Simulation summary

[HSE06+D3] copper(I) gallium oxide (CuGaO2) (No. 122): calculated energy band gap = 0.5 eV; vs observed: CuGaO2 (phase not stated): optical gap = 3.6 eV (direct absorption edge, at F and L points)
[r²SCAN+rVV10] Ba2InSb2F (1 1 2) (No. 132): γ_surf = 0.6 J/m²
[r2SCAN meta-GGA] Zr4V4Ge3Si (No. 59): K_0 = 140 GPa
[r2SCAN meta-GGA] Na7Mg8CdOF23 (No. 6): formation energy = -3.4 eV per atom